compound & space group & case & theory & volume [Å³/atom] \\
\hline
Al2Cd2InO8Sc & Pm, #6 & at 6 gigapascals & SevenNet-0 (machine-learned potential) & 12.0 \\